First-principles data

* rhombohedral Zn$_{3}$In$_{2}$O$_{6}$ [R3m], +3% (0001) biaxial strain: DFT-PBEsol elastic strain energy 18.22 meV atom⁻¹, mean in-plane stress σ$_{∥}$ (positive = tensile) 7.180 GPa
* N [C2/c], -2% uniaxial strain along [001]: PET-OMAD-S+D3(BJ) (machine-learned potential) (remark: doubtful: it relaxed to a cell whose proportions differ from the given one's by over 8%) elastic strain energy -0.039 meV atom⁻¹, σ$_{uniaxial}$ (tensile > 0) 0.019 GPa